DFT results

## Ca4ZrPd5, (110) film, about 10 Å thick ({110} on the underlying cubic axes)
r2SCAN results
remark: doubtful
density of states within about 0.2 eV of the Fermi level: 0.495 states/eV per atom

## RhSr2Zn (space group R3m, rhombohedral), (11-20) surface plane, 8.6 Å thick
HSE06 results
remark: doubtful
density of states within about 0.2 eV of the Fermi level: 0.466 states/eV per atom

## B2Co2La (space group I4/mmm, tetragonal)
PBEsol results
density of states within about 0.2 eV of the Fermi level: 0.439 states/eV per atom

## Mo6Ta2W, (100)-oriented slab, ~12 Å thick, indexed on the ordered crystal's axes, outermost Mo replaced by Nb
HSE06 results
density of states within about 0.2 eV of the Fermi level: 0.413 states/eV per atom

## CNb2 (space group P-3m1, trigonal)
LDA results
density of states within about 0.2 eV of the Fermi level: 0.478 states/eV per atom

## NbPd (space group P4/mmm, tetragonal), (110) surface plane, 11.8 Å thick
HSE06 results
density of states within about 0.2 eV of the Fermi level: 0.598 states/eV per atom

## CrMoW, (100)-oriented slab, ~9 Å thick, indexed on the ordered crystal's axes, outermost Cr replaced by V
r2SCAN results
density of states within about 0.2 eV of the Fermi level: 0.932 states/eV per atom

## Ca3Ge2La (space group Pmc2_1, orthorhombic), (110) surface plane, 12.7 Å thick
r2SCAN results
density of states within about 0.2 eV of the Fermi level: 0.454 states/eV per atom

## CrIr2 (space group Cmcm), (001) surface, 8.5 Å film
r2SCAN results
density of states within about 0.2 eV of the Fermi level: 1.093 states/eV per atom

## Mn2Rh3Sb (space group P-3m1, trigonal), (10-10) surface plane, 15.0 Å thick
HSE06 results
density of states within about 0.2 eV of the Fermi level: 0.316 states/eV per atom
spin polarisation near the Fermi level: 2.90 %
largest spin moment on one atom: 4.421 μB

## Al3N4Ti (space group I4/mmm, tetragonal), (100) surface plane, 8.2 Å thick
PBEsol results
density of states within about 0.2 eV of the Fermi level: 0.286 states/eV per atom

## Ni5Si (space group P-62m, hexagonal), (10-10) surface plane, 11.0 Å thick
PBEsol results
density of states within about 0.2 eV of the Fermi level: 1.655 states/eV per atom